At the CCSD(T)//ωB97X-D3(BJ) level, the gas-phase dissociative ionization e⁻ + TeI → Te⁺ + I + 2 e⁻ (remark: not checked against measurements) shows a thermochemical threshold energy at 0 K of 10.55 eV.
At the r2SCAN-D4//ωB97X-D3(BJ) level, the gas-phase dissociative electron attachment e⁻ + GaMe2Ph → GaMePh + CH3⁻ (remark: not checked against measurements) shows a thermochemical threshold energy at 0 K of 3.16 eV.
At the r2SCAN on PBEsol geometries level, interstitial fluorine atom at the 1/2⟨111⟩ edge dislocation in cubic Mo [Im-3m, cubic] (slip vector 1/2⟨111⟩ on (110), line sense along ⟨112⟩, one defect per 7.7 Å of dislocation length) (remark: this method missed its lab check in other metals) shows a binding energy to the dislocation (positive if they attract) of 2.95 eV.
At the r2SCAN+rVV10 level, the short-circuited Re(0001)/Pca2_1-Hf0.5Zr0.5O2(001)/Re(0001) heterostructure (single-domain ordered-alloy slab with 8 cation planes, hexagonal close-packed rhenium strained to match it, abrupt contacts, P = 0 for cubic fluorite) (remark: not checked against measurements; the electrode is strained by up to 5.5%) shows an out-of-plane electric field in the film (negative if it opposes the polarization) of 3.4 MV/cm.